Compound  System  Functional  Remark  ¹⁷O NMR quadrupolar coupling parameter C_Q [MHz]
amorphous form of InGaZnO<sub>4</sub>  O atom (bonded to 3 In and 1 Zn; 3.63 Å from the defect) at interstitial H (charge -1; as H on metal; nearest metals Zn at 1.6 Å, Ga at 1.9 Å, Zn at 2.7 Å, Zn at 3.0 Å and Zn at 3.6 Å)  LAK on r2SCAN geometries  such values missed their lab check; a learned potential made the glass; usually not the lowest form at this charge  1.87